With HISS, we obtain for TiTa2N (P4/nmm) (lattice parameters set to TiV2N values) a calculated band gap of 0.0 eV.
Calculations on NbCo (P4/mmm) with HSE12s yield a volume of 14 Å³ per atom.
With r2SCAN meta-GGA, we obtain for YTiNO2 (I212121) a density of 5.289 g/cm³, a mean distance to the nearest neighbour of 2.031 Å, a lattice constant a of 5.460 Å, a lattice constant b of 5.488 Å, a lattice constant c of 7.661 Å and a mean distance from the Y site to its 5 nearest neighbours of 2.334 Å.
Calculations on CsLi2Bi (Pmmn) with PET-MAD-S 1.6 (machine-learned potential) yield an energy of formation of -0.6 eV per atom.
Calculations on CsTlCu2Cl4 (I222) with BEEF-vdW yield a hole mass (harmonic mean over directions) of 2.473 m_e.
With GGA-PBEsol, we obtain for B2 BeTi a longitudinal speed of sound in a polycrystal of 7.797 km/s, a transverse speed of sound in a polycrystal of 4.490 km/s and an elastic Debye temperature of 643.9 K.
With r2SCAN meta-GGA, we obtain for LiSr2LaSe4 (P2/m) a lowest optical phonon at the zone centre (negative if imaginary) of -56.34 cm⁻¹, a mean electronic relative permittivity of 5.246 and a long-wavelength refractive index (mean over directions) of 2.290.
With HISS, we obtain for In2Al3AsSb4 (R3m) a mean electron mass of 0.14 electron masses.
With BEEF-vdW, we obtain for AsTe2 (C2/m) an energy of formation of 0.1 eV per atom.
Calculations on Mg4Au2In (R-3m) with DFT-LDA yield a density of states within about 0.2 eV of the Fermi level of 0.339 states/eV per atom.
Calculations on InGa3PSb3 (Pmm2) with vdW-DF3-opt1 yield an energy of formation of -0.1 eV per atom.
Calculations on ZnAlSiN3 (P21) with GGA-PBEsol yield a bulk modulus of 204 GPa.
Calculations on Au3NbS3Te (R3m) with revTPSS (remark: doubtful: it includes the strain energy of another functional's geometry) yield an energy of formation of -0.2 eV per atom.
With rVV10, we obtain for CeOHI (R-3m) an energy of formation of -2.0 eV per atom.
Calculations on W4Ag (I4/m) with r2SCAN meta-GGA yield a lattice constant a of 7.114 Å, a lattice constant c of 3.195 Å, a density of 17.32 g/cm³ and a mean distance to the nearest neighbour of 2.728 Å.
With r2SCAN meta-GGA, we obtain for chalcopyrite BeSnP2 a volume of 20 Å³ per atom.